Computed values

At the r2SCAN+U level, PrMnO3 [Pnma] shows a formation energy per atom of -2.94 eV atom⁻¹.
According to r2SCAN, the (001) surface of V3Ir2Pt [P4/mmm] (ending in Pt over V) has a vacuum work function of 4.68 eV.
According to HSE06, interstitial H in monoclinic Cd2HgSe3 [Cc] has a (+/0) charge transition level above the VBM of 0.94 eV and a donor ionization energy (+/0) of 0.00 eV.
According to r2SCAN with HSE06 band edges, F on Se's site in Cu8SiSe6 [Pmn21] (site 2a at 0 0.5 0.61, in the growth that favours it most) (remark: By its imaginary polar vibration the perfect crystal would distort at 0 K, and these numbers are for the undistorted form) has a formation energy (E_F = E_g/2) of 0.74 eV.